Simulation summary

Crystal; Symmetry; Functional; Density of states within about 0.4 eV of the Fermi level [states/eV per atom]
Nb₄C₃Hf; P6₃/mmc; revPBE; 0.554